compound  space group  case  method  density of states within about 0.2 eV of the Fermi level [states/eV per atom]
La-Ag-Sn compound La5Ag4Sn  P4/mmm, tetragonal  (101) surface, 14.6-Å-thick slab  HISS  0.672